{"compound": "SnRu2Mg", "space_group": "#123", "method": "r2SCAN meta-GGA", "wavelength (dip in reflectance) [nm]": 660, "reflectance (dip in reflectance) [%]": 32}
{"compound": "Fe5Ti3O12", "space_group": "P1", "method": "r2SCAN+U", "electron density of states mass [m_e]": 17, "effective density of conduction states at 300 K [per cm³]": 1.7e+21, "distance to the next conduction band of its spin [eV]": 0.02, "distance to the conduction bottom of the other spin [eV]": 0.00, "hole mass [m_e]": 19, "hole density of states mass [m_e]": 12}
{"compound": "ScBi2Ba3O9", "space_group": "#164", "method": "r2SCAN meta-GGA", "permittivity at 633 nm (ε1)": 4.6, "permittivity at 633 nm (ε2)": 1.4}
{"compound": "Ni2PdGa", "space_group": "P4/mmm", "method": "r2SCAN meta-GGA", "plasma frequency [eV]": 4.35, "rms Fermi velocity [×10⁵ m/s]": 4.05, "resistivity times mean free path [×10⁻¹⁶ Ω m²]": 12.0, "lowest plasma frequency [eV]": 4.07, "highest plasma frequency [eV]": 4.48, "resistivity times mean free path along best axis [×10⁻¹⁶ Ω m²]": 11.6}
{"compound": "InHgF6", "space_group": "#2", "method": "HSE06 hybrid DFT", "computed least direct gap [eV]": 1.85, "computed band gap with spin-orbit coupling [eV]": 1.74}
{"compound": "GaSc2S", "space_group": "#63", "method": "r2SCAN meta-GGA", "shear modulus [GPa]": 60.5, "Young's modulus [GPa]": 149, "Poisson ratio": 0.23, "density [g/cm³]": 4.25, "hydrostatic bulk modulus [GPa]": 93.2, "universal anisotropy index": 0.78}
{"compound": "PtPd6Mo", "space_group": "#38", "method": "r2SCAN meta-GGA", "field gradient Vzz (Mo) [×10²¹ V/m²]": -4.53, "field gradient's asymmetry (Mo)": 0.38, "quadrupole coupling size (Mo) [MHz]": 2.41, "highest NQR line (Mo) [MHz]": 0.704}
{"compound": "Ta4Fe5Zn", "space_group": "P4/mmm", "method": "r2SCAN meta-GGA", "formation energy [eV/atom]": -0.01}
{"compound": "AcCe5N6", "space_group": "#12", "method": "HSE06 hybrid DFT", "sizes of the largest moments within atomic spheres (Ce) [μB]": 0.89}
{"compound": "Al2PbO5", "space_group": "#63", "method": "HSE06 hybrid DFT", "computed band gap [eV]": 2.93}
{"compound": "NbZrSr2O6", "space_group": "#123", "method": "r2SCAN meta-GGA", "magnetic moment [μB/atom]": 0.00}
{"compound": "CaLaNiZn", "space_group": "Amm2", "method": "r2SCAN meta-GGA", "mean Bader basin volume (Ca) [Å³]": 15.9, "mean Bader basin volume (La) [Å³]": 27.0, "mean Bader basin volume (Ni) [Å³]": 25.9, "mean Bader basin volume (Zn) [Å³]": 28.8}
{"compound": "HfGeS", "space_group": "#139", "method": "r2SCAN meta-GGA", "absorption of a small sphere in water (400 to 700 nm) [μm²/μm³]": 11, "absorption of a small sphere in water (700 to 1350 nm) [μm²/μm³]": 8.5}
{"compound": "Zn2RhBa6", "space_group": "#14", "method": "r2SCAN meta-GGA", "field gradient Vzz (Zn) [×10²¹ V/m²]": 2.41, "field gradient's asymmetry (Zn)": 0.92, "quadrupole coupling size (Zn) [MHz]": 7.11, "highest NQR line (Zn) [MHz]": 1.91}
{"compound": "Ca2RhPt3Ga4", "space_group": "P-4m2", "method": "r2SCAN meta-GGA", "resistivity times mean free path along worst axis [×10⁻¹⁶ Ω m²]": 24.6}
{"compound": "GaPd3O6", "space_group": "#65", "method": "HSE06 hybrid DFT", "computed band gap [eV]": 0.00}